Computed values

r2SCAN predicts that Ti4GeSiC2 (P-6m2, No. 187) has a formation energy per atom of -0.91 eV atom⁻¹.
HSE06 predicts that SrSnSSe (P4/mmm, No. 123) has a formation energy per atom of -1.29 eV atom⁻¹.
PBEsol gives CoGe2 (Fm-3m) a formation energy per atom of -0.21 eV atom⁻¹.
MS2 predicts that Zr4C3N (Pm-3m, No. 221) has a formation energy per atom of -1.21 eV atom⁻¹.
optB86b-vdW gives Sn2SSeTe2 (P3m1, No. 156) a formation energy per atom of -0.24 eV atom⁻¹.
PBEsol gives Cd2Si2PSb3 (C2, No. 5) a formation energy per atom of 0.03 eV atom⁻¹.
LDA gives CaNbO3 (R3c) (remark: doubtful: it includes the strain energy of another functional's geometry) a formation energy per atom of -3.19 eV atom⁻¹.
TM gives Sb4Al3PAs6 (R3m, No. 160) a formation energy per atom of 0.03 eV atom⁻¹.